{"formula": "amorphous Ga-Zn-O with Ga:Zn = 2:1", "case": "O atom (neighbours Ga at 1.83 Å (which has 4 O), Ga at 1.86 Å (4 O), Zn at 1.89 Å (4 O)), pristine, quenched model 5, 1 eV broadening, energies calibrated against the measured ZnO peak", "xc": "r²SCAN with half a core hole", "remark": "not checked against measurements; a learned potential made the glass", "σ_peak (O K-edge absorption, 1st of 2 peaks) [Mb]": 1.47, "O K-edge XAS intensity at the top of peak 2 of 2 (as a cross section) [Mb]": 0.55}
{"formula": "amorphous InGaZnO₄ with a low mass density of 5.24 g cm⁻³", "case": "O atom (of a hydroxyl; neighbours Zn at 2.11 Å (which has 4 O), In at 2.28 Å (6 O), In at 2.37 Å (6 O); H at 0.975 Å; 0.97 Å from the defect) at interstitial H (charge +1; as a hydroxyl; nearest metals Zn at 2.5 Å, Zn at 2.5 Å, In at 2.8 Å, In at 2.8 Å and Ga at 2.9 Å), convolved with a 1 eV broadening function, energies calibrated on the observed peak of ZnO", "xc": "r²SCAN with a full core hole", "remark": "not checked against measurements; a learned potential made the glass; includes a lasting rearrangement of the glass", "σ_peak (O K-edge absorption, 1st of 2 peaks) [Mb]": 1.35, "O K-edge XAS intensity at the top of peak 2 of 2 (as a cross section) [Mb]": 0.98}
{"formula": "amorphous InGaZnO_x (In/Ga/Zn molar ratio 2/3/1)", "case": "O atom (neighbours Ga at 1.80 Å (which has 5 O), In at 2.04 Å (6 O), Zn at 2.13 Å (6 O)), pristine, quenched model 1, 1 eV broadening, energies calibrated against the measured ZnO peak", "xc": "r²SCAN with half a core hole", "remark": "not checked against measurements; a learned potential made the glass", "σ_peak (O K-edge absorption, 1st of 4 peaks) [Mb]": 1.02, "O K-edge XAS intensity at the top of peak 2 of 4 (as a cross section) [Mb]": 0.98, "oxygen K-edge X-ray absorption cross section at peak 3 of 4 [Mb]": 0.93, "absolute height of the 4th of 4 oxygen K-edge XAS peaks [Mb]": 0.48}
{"formula": "amorphous Ga-Zn oxide (Ga:Zn = 5:1)", "case": "O atom (neighbours Ga at 1.82 Å (which has 4 O), Ga at 1.88 Å (4 O), Zn at 1.99 Å (4 O)), defect-free, quenched sample 3, 1 eV broadening, energy scale calibrated to ZnO's measured peak", "xc": "r²SCAN with a full core hole", "remark": "not checked against measurements; a learned potential made the glass", "σ_peak (O K-edge absorption, 1st of 4 peaks) [Mb]": 1.28, "O K-edge XAS intensity at the top of peak 2 of 4 (as a cross section) [Mb]": 0.99, "oxygen K-edge X-ray absorption cross section at peak 3 of 4 [Mb]": 0.50, "absolute height of the 4th of 4 oxygen K-edge XAS peaks [Mb]": 0.43}
{"formula": "amorphous Ga-Zn oxide (Ga:Zn = 1:1)", "case": "O atom (neighbours Ga at 1.85 Å (which has 4 O), Ga at 1.94 Å (5 O), Ga at 2.01 Å (5 O)), defect-free, quenched sample 2, 1 eV broadening, energy scale calibrated to ZnO's measured peak", "xc": "LAK with a full core hole on r²SCAN geometries", "remark": "not checked against measurements; a learned potential made the glass", "σ_peak (O K-edge absorption, 1st of 4 peaks) [Mb]": 1.23, "O K-edge XAS intensity at the top of peak 2 of 4 (as a cross section) [Mb]": 0.76, "oxygen K-edge X-ray absorption cross section at peak 3 of 4 [Mb]": 0.64, "absolute height of the 4th of 4 oxygen K-edge XAS peaks [Mb]": 0.64}
{"formula": "amorphous In-Ga-O with In:Ga = 1:2", "case": "O atom (neighbours Ga at 1.84 Å (which has 4 O), In at 2.03 Å (4 O), In at 2.23 Å (4 O); 3.54 Å from the defect) at an O vacancy (charge 0; the missing O was bonded to 1 In and 2 Ga; nearest metals In at 1.6 Å, Ga at 1.7 Å, Ga at 2.4 Å, Ga at 3.2 Å and Ga at 3.7 Å), convolved with a 1 eV broadening function, energies calibrated on the observed peak of ZnO", "xc": "r²SCAN with half a core hole", "remark": "not checked against measurements; a learned potential made the glass", "σ_peak (O K-edge absorption, 1st of 3 peaks) [Mb]": 0.89, "O K-edge XAS intensity at the top of peak 2 of 3 (as a cross section) [Mb]": 0.86, "oxygen K-edge X-ray absorption cross section at peak 3 of 3 [Mb]": 0.95}
{"formula": "amorphous Ga-Zn-O with Ga:Zn = 1:2", "case": "O atom (neighbours Ga at 1.86 Å (which has 4 O), Ga at 1.88 Å (5 O), Zn at 1.96 Å (4 O)), pristine, quenched model 5, 1 eV broadening, energies calibrated against the measured ZnO peak", "xc": "r²SCAN with a full core hole", "remark": "not checked against measurements; a learned potential made the glass", "σ_peak (O K-edge absorption, 1st of 3 peaks) [Mb]": 1.31, "O K-edge XAS intensity at the top of peak 2 of 3 (as a cross section) [Mb]": 0.86, "oxygen K-edge X-ray absorption cross section at peak 3 of 3 [Mb]": 0.49}